Simulation summary

MACE-MPA-0 (machine-learned potential) run on CdZn3 (space group Imm2, No. 44) (remark: doubtful: the cell and its end members may not have kept one structure) finished: enthalpy of mixing ΔH_mix with respect to pure P63/mmc zinc and P63/mmc cadmium = 67.25 meV/atom